DFT results

formula	space group	system	functional	result
rocksalt zirconium mononitride	-	-	HSEsol	density of states within about 0.2 eV of the Fermi energy 0.273 states/eV per atom; average band velocity magnitude at E_F 12.24 10⁵ m/s
ordered Sr0.25Ca0.75O	Pm-3m, #221	(001) plane strained biaxially by +2%	HSE06+BSE	n at 589 nm including e–h interaction 2.017